Within MACE-MPA-0 (machine-learned potential), HfMgO7Si2 (C2) is found to have a volume per atom of 11.8 Å^3/atom.

Within rev-vdW-DF2, AsFeO2S (Pmm2) is found to have a density of states N(E) averaged over approximately EF ± 0.2 eV of 0.408 states/eV per atom, a spin polarization around the Fermi energy of 28.83 % and a max. atomic spin moment ms of 2.197 μB.

Measurements on Fe2P (Fe2P type, P-62m) find a = 5.865, c = 3.456 Å. Measurements on Fe2P (hexagonal, P-62m) find a density of 6.9 g/cm³ (theoretical density). Fe2P (P-62m) (non-spin-polarized) was studied in DFT (PBEsol), where its a-axis lattice constant equals 5.601 angstrom, its lattice parameter c equals 3.436 angstrom, its mass per unit volume equals 7.614 g/cm3 and its mean distance to the closest neighbouring atom equals 2.170 angstrom.

Ni3Ru7 (Amm2) (biaxially strained by +1.6% in the (100) plane) was studied in DFT (PBE), where its volume per atom equals 13.3 Å^3/atom.

Within DFT (PBE), Na2TaNbO6 (Cm) is found to have a heat of formation of -2.59 eV per atom.

Within AM05, B8MoTiZr2 (Pmmm) (remark: doubtful: it includes the strain energy of another functional's geometry) is found to have a heat of formation of -0.96 eV per atom.

Within DFT-LDA, CoSiTi (Pnma) (ε_[010] = -1.5%, uniaxial) is found to have a volume per atom of 12.3 Å^3/atom.

Within DFT (PBEsol), Ga4PAs2Sb (I-42m) is found to have a heat of formation of -0.27 eV per atom.